Simulation summary

Ca_Hf-V_O in baddeleyite-type HfO₂ (ground-state structure at each charge state q) was studied in r2SCAN meta-GGA (remark: not checked against measurements), where its lowest principal value of the elastic dipole (positive if it expands the crystal) (charge -2, Fermi level at the valence band top) equals 3.5 eV, its middle principal value of the elastic dipole (positive if it expands the crystal) (charge -2, Fermi level at the valence band top) equals 6.5 eV and its highest principal value of the elastic dipole (positive if it expands the crystal) (charge -2, Fermi level at the valence band top) equals 15.7 eV. a single W adatom on Al(111) with Ru in a quarter of its top layer was studied in r2SCAN+rVV10 (remark: functionals disagree on its spin; the added element's arrangement is assumed), where its distance to the nearest Al atom (at the easiest hop's saddle) equals 2.53 Å, its height above the clean surface's outermost atom (at the easiest hop's saddle) equals 1.90 Å and its magnitude of its Hirshfeld spin moment (at the easiest hop's saddle) equals 3.51 μB. the reaction Cu(hfac)(vtms)(g) + 1/2 AlH3(N(CH3)3)(g) → Cu(s) + 1/2 AlH2(hfac)(g) + 1/2 Hhfac(g) + vtms(g) + 1/2 N(CH3)3(g) (Hhfac: hexafluoroacetylacetone (enol), hfac: hexafluoroacetylacetonate, vtms: vinyltrimethylsilane, SiC5H12) was studied in rev-vdW-DF2 (remark: this method missed its lab check, putting depositions too far uphill), where its electronic reaction energy equals -0.50 eV, its reaction free energy with each gas at 1 bar (200 °C) equals -1.36 eV, its reaction free energy with each gas at 1 bar (300 °C) equals -1.53 eV and its reaction free energy with each gas at 1 bar (400 °C) equals -1.70 eV. the reaction MoHCp(CO)3* → MoHCp(CO)2* + CO* on Mo(110) precovered with 11.4 H per nm² (surface cell area 1.75 nm²) was studied in rev-vdW-DF2 (remark: this method missed its lab check on clean surfaces' barriers; the saddle has no imaginary mode on a rigid slab; DFT didn't follow the whole path; the saddle is mainly another motion than the bond's breaking), where its energy of the transition state relative to the gas-phase reactant equals -4.49 eV and its energy of the transition state less that on the clean surface, both relative to the gas equals 0.95 eV. a ferroelectric Pca2_1 Hf₀.₅Zr₀.₅O₂(001) film sandwiched between Ti-terminated TiN(111) electrodes under short-circuit conditions (8 cation planes thick, ordered alloy, rock-salt TiN strained to fit the film, single domain, polarization counted from cubic fluorite, with Al in place of all the outermost cations and 1/2 O removed for each outermost cation at its top interface, polarized away from the top interface) was studied in TASK on r2SCAN+rVV10 geometries (remark: not checked against measurements; the film became distorted at an interface; the reference film became distorted at an interface), where its shift of the top interface's electron barrier from the stoichiometric interface's equals 0.58 eV. B on Si's site with added H near the interface of HfO2/SiO2 on Si0.75Ge0.25(001) strained to Si (0.0 Å into the Si0.75Ge0.25 from interface 1, the upper (001) face of Si0.75Ge0.25 against SiO2) was studied in HISS (remark: one site in one model; not checked against measurements), where its passivation reaction energy (negative if exothermic) exchanging atoms with H2 molecules (Fermi level at mid-gap of Si0.75Ge0.25) equals -0.99 eV. Within rev-vdW-DF2, the conversion of Ir(acac)(CO)₂* to co-adsorbed Ir(acac)(CO)* and CO* on Ir(111) covered beforehand with 5.0 C₂H₅ per nm² (1.61 nm² cell, acac: acetylacetonate) (remark: this method missed its lab check on clean surfaces' barriers) is found to have an activation barrier from the adsorbed reactant of 0.22 eV, an energy of the transition state relative to the gas-phase reactant of -1.19 eV and an energy of the transition state less that on the clean surface, both relative to the gas of 1.38 eV. Within HSE06 hybrid DFT, Cl on O's site in cubic Y2O3 (Ia-3) (charge 0, spin 1/2, about C1 symmetry, nucleus: Cl with 4 Y at 2.53 to 2.75 Å and 1 O at 2.89 Å, part of the defect, 2.64 Å from the atom with the most spin) (remark: the isotropic part lacks core polarization; in a test radical the isotropic part was over 25% off the all-electron value) is found to have a principal ³⁵Cl hyperfine value (smallest in size) of 10.4 MHz, a principal ³⁵Cl hyperfine value (middle in size) of 10.4 MHz and a principal ³⁵Cl hyperfine value (largest in size) of 12.1 MHz.